We ran PET-OMat-S (machine-learned potential) on Co<sub>2</sub>FeMnNi<sub>4</sub> (space group C2/m) (under uniaxial strain of -3.6% in the [001] direction, other dimensions fixed) and found that its strain energy E<sub>s</sub> is 16.48 meV atom⁻¹ and its applied uniaxial stress (σ > 0 for tension) is -13.64 GPa.
We ran DFT (PBEsol) on SiC (silicon carbide) (space group P6<sub>3</sub>mc) (+1% biaxial strain in (0001), no Poisson relaxation) and found that its strain energy E<sub>s</sub> is 3.787 meV atom⁻¹ and its average in-plane normal stress (+ tensile, − compressive) is 5.821 GPa.